formula & space group & functional & remark & result \\
\hline
NbRh2Pt & #123 & r²SCAN & - & elastic constant (C11) 423 GPa; elastic constant (C12) 201 GPa; elastic constant (C13) 205 GPa; elastic constant (C33) 420 GPa; elastic constant (C44) 172 GPa; elastic constant (C66) 167 GPa \\
C8H6F3NO & #2 & r2SCAN+rVV10 shifted to the HSE06 gap & - & refractive index at 589 nm (at 44° from c) 1.49; refractive index at 589 nm (at 31° from a) 1.87; refractive index at 589 nm (at 32° from b) 1.90 \\
Sc3Pd2Ga7 & Cmmm & r²SCAN & - & unscreened plasma energy of free electrons 4.27 eV; least unscreened plasma energy over polarisations 2.57 eV; lowest plasmon 14.38 eV; plasmonic quality −ε1/ε2 at 633 nm 0.12; sunlight absorbed by an opaque piece 39 %; daylight through a 10 nm film 23 % \\
MoMnIr2 & #123 & r²SCAN & - & mean Bader charge (Mo) 0.93 e; mean Bader charge (Mn) 0.73 e; mean Bader charge (Ir) -0.83 e \\
ZrTi3N & #221 & r²SCAN & - & absorption of a small sphere in water (400 to 700 nm) 12 μm²/μm³; absorption of a small sphere in water (700 to 1350 nm) 5.2 μm²/μm³ \\
RhGeTe & #61 & r²SCAN & - & electron mass (along a) 0.31 m_e; electron mass (along b) 0.68 m_e; electron mass (along c) 1.1 m_e \\
V5MoCr4 & #123 & r²SCAN & - & largest spin moment within a sphere 1.70 μB \\
NaHgPS4 & #82 & HSE06 & - & theoretical least direct gap 3.72 eV; theoretical band gap with spin-orbit coupling 3.32 eV; theoretical least direct gap with spin-orbit coupling 3.72 eV \\
Ni6AlSi & #123 & r²SCAN & - & shear modulus 112 GPa; Young's modulus 288 GPa; Poisson ratio 0.28; density 7.92 g/cm³; hydrostatic bulk modulus 220 GPa; universal anisotropy index 0.58 \\
MgMnNi2C & #123 & r²SCAN & - & resistivity times mean free path along worst axis 24.9 ×10⁻¹⁶ Ω m² \\
C11H12FIN4O3 & #1 & r2SCAN+rVV10 & - & electrons per atom (filled shells, N 2p) 3.5; band centre from the valence band top (filled shells, N 2p) -4.99 eV; electrons per atom (filled shells, I 5p) 4.9; band centre from the valence band top (filled shells, I 5p) -2.26 eV; electrons per atom (filled shells, F 2p) 5.3; band centre from the valence band top (filled shells, F 2p) -6.52 eV \\
TlMn2Br6 & P-31m & r2SCAN+U+rVV10 & - & electron density of states mass 0.50 m_e; effective density of conduction states at 300 K 8.8e+18 per cm³; distance to the next conduction band of its spin 0.03 eV; hole mass 1.6 m_e; hole density of states mass 4.4 m_e; effective density of valence states at 300 K 2.3e+20 per cm³ \\
Fr2AgAmBr6 & Fm-3m & r2SCAN+rVV10 & - & mean Bader charge (Fr) 0.87 e; mean Bader charge (Ag) 0.57 e; mean Bader charge (Am) 1.83 e; mean Bader charge (Br) -0.69 e \\
V2Ru5P & #55 & r²SCAN & metallic, and in good metals electrons carry most of the heat & bulk over shear modulus 2.02; longitudinal sound speed 6.89 km/s; transverse sound speed 3.76 km/s; mean sound speed 4.20 km/s; Debye temperature 531 K; minimum lattice thermal conductivity 1.4 W/(m K) \\
Ni8Si2P & Immm & r²SCAN & - & nearest neighbours (Ni–Si) 2.28 Å; nearest neighbours (Ni–P) 2.30 Å \\
CaNi2SiP & #129 & r²SCAN & - & reflectance (450 nm) 39 %; reflectance (550 nm) 51 %; reflectance (633 nm) 55 %; reflectance (650 nm) 56 % \\